In2Ga4P3As3 (Cm) by PET-OMAD-S (machine-learned potential) => bulk modulus B_0 66 GPa
BaPd2As2 (#10), neutral As vacancy (VAs), cell size N_atoms = 30 by PBEsol => average DOS within approximately ±0.4 eV of the Fermi level 0.456 states/eV per atom
TiVMo2O8 (#2) by BLYP => average DOS within approximately ±0.4 eV of the Fermi level 0.603 states/eV per atom, near-E_F spin polarization 6.14 %, maximum atom-resolved spin moment 0.876 μB
δ2-MoN, (10-10) facet, slab thickness = 5.0 Å by LDA => mean nearest-neighbour distance 2.057 Å, film thickness measured between the outermost atomic centers 3.605 Å, shortest interatomic distance d_min 2.057 Å
ordered Ga0.5Al0.5N (#21), Pb at the Al position (PbAl), -0.5% biaxial strain in the (110) plane (cubic {100}), 1 in 8 substituted by PBE => substitution energy 6.34 eV
ordered MoS0.25Se0.75Te (#6), neutral Se vacancy (VSe) (site 3 of 3), cell size N_atoms = 24 by r²SCAN+rVV10 => mean outward relaxation of the nearest neighbours around the defect -0.029 Å, largest displacement magnitude among host-lattice atoms 0.073 Å
W3Mo2 (C2/m), (001) surface, 14.9 Å film by rev-vdW-DF2 => average DOS within approximately ±0.2 eV of the Fermi level 0.684 states/eV per atom
TiTaAl6 (Cmmm) by r²SCAN => average DOS within approximately ±0.4 eV of the Fermi level 0.298 states/eV per atom
orthorhombic perovskite BaTiO3, Ni at the Ti position (NiTi), 25% Ni substitution by HSE06 => theoretical highest occupied to lowest unoccupied eigenvalue gap 1.729 eV
SrAlGeH (#156) by HSE06@PBE => theoretical E_g (direct) 1.728 eV
zinc-blende SnC (#216), (110) facet, 3.6 Å film with H-terminated surfaces by PBEsol => theoretical E_g (direct) 3.310 eV
Ti2HfCN2 (P-3m1), neutral C vacancy, 24-atom cell, from the pure elements by PBEsol (remark: doubtful: it includes the strain energy of another functional's geometry) => defect formation energy 1.34 eV
TaWC (#156) by r²SCAN+rVV10 => theoretical energy band gap 0.00 eV
ScZr3Si4 (#44), (100) facet, slab thickness = 9.5 Å by PBE => average DOS within approximately ±0.2 eV of the Fermi level 0.708 states/eV per atom
LiSr2Ge3 (#58), neutral Li-on-Ge antisite defect (LiGe) (4-fold site), relative to the pure elements, supercell of 48 atoms by PBEsol => defect formation energy 1.30 eV
Pd5CdSe (P4/mmm), Pt substituting for Pd (11-fold site), 20% Pt by r²SCAN => lattice parameter a 4.028 Å, lattice parameter c 7.122 Å, mean dopant-site bond length (CN = 11) 2.812 Å, relative change in volume per atom 0.214 %
RuCuAl4 (P4/nmm) by PET-OMat-S (machine-learned potential) => formation energy per atom -0.25 eV per atom
Al5PAs4 (I-4m2) by PET-MAD-S 1.6 (machine-learned potential) (remark: without LO-TO splitting) => highest-frequency Γ mode without LO–TO splitting 441 cm⁻¹
NbWS3Te (#156), neutral W-on-Nb antisite defect (WNb), cell size N_atoms = 24 by PBE+D3(BJ) => mean outward relaxation of the nearest neighbours around the defect -0.054 Å, largest displacement magnitude among host-lattice atoms 0.093 Å
ordered Sc0.5In0.5N (#123) by PBEsol => Voigt–Reuss–Hill shear modulus 122.5 GPa, E_Hill 304.2 GPa, C11 386.6 GPa, C12 85.71 GPa, C13 127.3 GPa
NaLaO2 (#166), Hg at the Na position (HgNa), 1 out of 7 by PBEsol => lattice parameter a 3.664 Å, lattice parameter c 16.62 Å, mean dopant-site bond length (CN = 6) 2.755 Å, relative change in volume per atom 1.331 %
ordered Ta0.5Nb0.5Ru (#123), (110) facet, slab thickness = 8.7 Å by PBE => average DOS within approximately ±0.2 eV of the Fermi level 1.014 states/eV per atom
Ta2GeSi3 (C2) by r²SCAN => average volume per atom 15.0 A^3/atom
SnPb2Si3Ge6 (P31m), neutral Pb vacancy, 36-atom cell, from the pure elements by PBEsol => defect formation energy 0.47 eV
1T-Sc2CCl2, two-dimensional crystal, number of layers: 3 by r²SCAN+rVV10 => IP 6.15 eV
ordered Cd0.5Hg0.5Se (#156), (11-20) facet, slab thickness = 6.6 Å by HSE06 => theoretical energy band gap 2.11 eV
SrCaSi (Pnma), (001) surface, 13.5 Å film by PBEsol => CBM depth below vacuum 2.23 eV
VSnO4 (#65), (100) facet, slab thickness = 6.5 Å by vdW-DF-C09 => CBM depth below vacuum 6.16 eV
galena (PbS) (#225) by SCAN => theoretical energy band gap 0.53 eV [experiment: band gap = 0.4 eV (galena)]
2H-TaS2, two-dimensional crystal, 1 ML by WC => average DOS within approximately ±0.2 eV of the Fermi level 0.747 states/eV per atom
ZnGeN2 (#166), neutral Ge vacancy (VGe), cell size N_atoms = 28 by PBEsol (remark: doubtful: the moment doesn't fit the electron count, so bands are partly filled on this k-mesh) => total magnetic moment per cell 1.295 μB, maximum atom-resolved spin moment 0.084 μB
In2AlSb3 (#156), (11-20) facet, slab thickness = 9.1 Å by HSE06@PBE => CBM depth below vacuum 3.70 eV